Pca2_1 HfO2 (011) slab in vacuum (8 cation layers), polar c axis, F⁻ adsorption on the positive face and F-for-O substitution on the negative face, 1 of each per 37 Å² surface cell by r2SCAN+rVV10 (remark: not checked against measurements) => mean bond length of F bound to 2 cations (at the polarization's negative face) 2.19 Å, mean Bader charge of F bound to 2 cations (at the polarization's negative face) -0.78 e, mean bond length of O bound to 2 cations (at the polarization's negative face) 2.02 Å, mean Bader charge of O bound to 2 cations (at the polarization's negative face) -1.27 e, mean bond length of O bound to 3 cations (at the polarization's negative face) 2.11 Å, mean Bader charge of O bound to 3 cations (at the polarization's negative face) -1.31 e